Calculated properties

GFN1-xTB (tight binding) predicts that Sn2GeSi [Pmm2] ((001)-plane biaxial strain: +1%) has an energy relative to the unstrained cell of 1.237 meV/atom and a mean in-plane stress, positive in tension of 0.722 GPa.